amorphous Ga2O3, Ga atom (bonded to 4 O at 1.85 to 1.89 Å) (the lower in coupling of 2 such), sample 1, generated by quenching, no defect introduced by LAK on r2SCAN geometries (remark: such values missed their lab check; a learned potential made the glass) → C_Q (e²qQ/h) of ⁷¹Ga -12.1 MHz
amorphous InGaO_x (In/Ga = 3/1), Ga atom (bonded to 4 O; 3.99 Å from the defect) at an O vacancy holding one H (charge +1; as H on metal; the missing O was bonded to 3 In and 1 Ga; nearest metals Ga at 1.7 Å, In at 2.2 Å, In at 2.5 Å, Ga at 3.3 Å and In at 3.4 Å) by HSE06 on r2SCAN geometries (remark: such values missed their lab check; a learned potential made the glass) → C_Q (e²qQ/h) of ⁷¹Ga 27.1 MHz
a-In–Ga–Zn–O with cation ratio In:Ga:Zn = 2:3:1, Ga atom (bonded to 5 O; 3.41 Å from the defect) at interstitial H (charge -1; as H on metal; nearest metals Ga at 1.8 Å, In at 2.0 Å, Ga at 2.8 Å, Ga at 3.0 Å and Ga at 3.2 Å) by r2SCAN meta-GGA (remark: such values missed their lab check; a learned potential made the glass; usually not the lowest form at this charge) → C_Q (e²qQ/h) of ⁷¹Ga -11.1 MHz, asymmetry ηQ of the quadrupole coupling tensor 0.63
amorphous InGaO_x (In/Ga = 1/5), Ga atom (bonded to 4 O; 3.47 Å from the defect) at an O vacancy holding one H (charge +1; as H on metal; the missing O was bonded to 3 Ga; nearest metals Ga at 1.8 Å, Ga at 1.8 Å, Ga at 2.2 Å, Ga at 3.5 Å and Ga at 3.9 Å) by HSE06 on r2SCAN geometries (remark: such values missed their lab check; a learned potential made the glass; the sign means little, as η is near 1) → C_Q (e²qQ/h) of ⁷¹Ga -19.8 MHz
a-In–Ga–Zn–O with cation ratio In:Ga:Zn = 1:3:2, Ga atom (bonded to 4 O; 3.50 Å from the defect) at an O vacancy holding one H (charge +1; as H on metal; the missing O was bonded to 1 In, 1 Ga and 2 Zn; nearest metals Ga at 1.7 Å, Zn at 2.1 Å, Zn at 2.3 Å, In at 2.8 Å and Ga at 3.5 Å) by LAK on r2SCAN geometries (remark: such values missed their lab check; a learned potential made the glass; the sign means little, as η is near 1) → C_Q (e²qQ/h) of ⁷¹Ga 13.6 MHz
amorphous InGaZnO4, Ga atom (bonded to 4 O; 3.22 Å from the defect) at interstitial H (charge -1; as a hydroxyl; nearest metals Zn at 2.3 Å, Ga at 2.3 Å, In at 2.6 Å, Ga at 2.7 Å and Ga at 3.2 Å) by r2SCAN meta-GGA (remark: such values missed their lab check; a learned potential made the glass; it may ionize in a larger cell; metals trap two of the electrons, and in HSE06 such forms are almost never as stable as charge +1; includes a lasting rearrangement of the glass) → C_Q (e²qQ/h) of ⁷¹Ga -16.9 MHz, asymmetry ηQ of the quadrupole coupling tensor 0.55
a-In–Ga–Zn–O with cation ratio In:Ga:Zn = 1:3:6, Ga atom (bonded to 4 O; 3.64 Å from the defect) at an O vacancy holding two H (charge 0; as two H on metals; the missing O was bonded to 1 Ga and 3 Zn; nearest metals Zn at 2.0 Å, Zn at 2.1 Å, Ga at 2.6 Å, Zn at 2.8 Å and Zn at 3.3 Å) by HSE06 on r2SCAN geometries (remark: such values missed their lab check; a learned potential made the glass) → C_Q (e²qQ/h) of ⁷¹Ga -24.5 MHz
amorphous GaZnO_x (Ga/Zn = 5/1), Ga atom (bonded to 4 O; 3.25 Å from the defect) at an O vacancy holding one H (charge -1; as H on metal; the missing O was bonded to 2 Ga and 1 Zn; nearest metals Ga at 1.2 Å, Ga at 1.8 Å, Zn at 2.5 Å, Ga at 3.3 Å and Ga at 3.3 Å) by LAK on r2SCAN geometries (remark: such values missed their lab check; a learned potential made the glass; metals trap two of the electrons, and in HSE06 such forms are almost never as stable as charge +1) → C_Q (e²qQ/h) of ⁷¹Ga 8.9 MHz
amorphous In-Ga-Zn oxide (In:Ga:Zn = 1:2:1), Ga atom (bonded to 4 O; 3.45 Å from the defect) at an O vacancy (charge +2; the missing O was bonded to 1 In and 2 Ga; nearest metals Ga at 2.1 Å, In at 2.4 Å, Ga at 2.5 Å, Ga at 3.2 Å and Ga at 3.4 Å) by HSE06 on r2SCAN geometries (remark: such values missed their lab check; a learned potential made the glass) → C_Q (e²qQ/h) of ⁷¹Ga 7.3 MHz
amorphous InGaO_x (In/Ga = 1/2), Ga atom (bonded to 4 O at 1.81 to 1.88 Å) (the lower in coupling of 2 such), sample 1, generated by quenching, no defect introduced by LAK on r2SCAN geometries (remark: such values missed their lab check; a learned potential made the glass) → C_Q (e²qQ/h) of ⁷¹Ga -12.6 MHz
amorphous In-Ga-Zn oxide (In:Ga:Zn = 2:2:1), Ga atom (bonded to 4 O; 3.98 Å from the defect) at interstitial H (charge +1; as a hydroxyl; nearest metals Ga at 2.4 Å, In at 2.5 Å, Zn at 2.8 Å, Ga at 2.9 Å and In at 3.4 Å) by HSE06 on r2SCAN geometries (remark: such values missed their lab check; a learned potential made the glass) → C_Q (e²qQ/h) of ⁷¹Ga -19.7 MHz
amorphous GaZnO_x (Ga/Zn = 1/5), Ga atom (bonded to 4 O at 1.81 to 1.93 Å), sample 2, generated by quenching, no defect introduced by LAK on r2SCAN geometries (remark: such values missed their lab check; a learned potential made the glass) → C_Q (e²qQ/h) of ⁷¹Ga -15.3 MHz
a-In–Ga–Zn–O with cation ratio In:Ga:Zn = 1:1:2, Ga atom (bonded to 4 O; 2.59 Å from the defect) at an O vacancy holding two H (charge +2; as one H on metal and a hydroxyl; the missing O was bonded to 1 In, 1 Ga and 2 Zn; nearest metals In at 2.0 Å, Zn at 2.2 Å, Zn at 2.4 Å, Ga at 2.6 Å and Zn at 3.5 Å) by HSE06 on r2SCAN geometries (remark: such values missed their lab check; a learned potential made the glass; includes a lasting rearrangement of the glass) → C_Q (e²qQ/h) of ⁷¹Ga 25.6 MHz
a-In–Ga–Zn–O with cation ratio In:Ga:Zn = 10:1:1, Ga atom (bonded to 6 O at 1.97 to 2.05 Å), sample 3, generated by quenching, no defect introduced by r2SCAN with semicore states (remark: such values missed their lab check; a learned potential made the glass) → C_Q (e²qQ/h) of ⁷¹Ga -12.2 MHz
amorphous In-Ga-Zn oxide (In:Ga:Zn = 2:1:1), Ga atom (bonded to 4 O at 1.81 to 1.91 Å), defect-free, quenched sample 2 by HSE06 on r2SCAN geometries (remark: such values missed their lab check; a learned potential made the glass) → C_Q (e²qQ/h) of ⁷¹Ga -23.6 MHz
amorphous GaZnO_x (Ga/Zn = 1/2), Ga atom (bonded to 4 O; 3.03 Å from the defect) at an O vacancy (charge +2; the missing O was bonded to 4 Zn; nearest metals Zn at 2.1 Å, Zn at 2.4 Å, Zn at 2.5 Å, Zn at 2.9 Å and Ga at 3.0 Å) by LAK on r2SCAN geometries (remark: such values missed their lab check; a learned potential made the glass; includes a lasting rearrangement of the glass) → C_Q (e²qQ/h) of ⁷¹Ga 7.9 MHz